First-principles data

crystal & symmetry & functional & bulk over shear modulus & longitudinal sound speed [km/s] & transverse sound speed [km/s] & mean sound speed [km/s] & Debye temperature [K] & minimum lattice thermal conductivity [W/(m K)] & measured \\
\hline
α-LiGaO2 & R-3m & r²SCAN & 1.61 & 7.09 & 4.14 & 4.59 & 662 & 2.0 & LiGaO2 (orthorhombic, class 2mm, Pna21): transverse speed of sound = 3500 m/s (piezoelectrically stiffened shear mode v4D) \\